First-principles data

## SrZrO3 (space group Cmcm), +5.4% shear strain between [100] and [001]
r²SCAN results
electron effective mass: 0.62 m₀

## Sr₂BiNbO₆ (space group C2/m, #12)
GGA-PBEsol results
electron effective mass: 0.47 m₀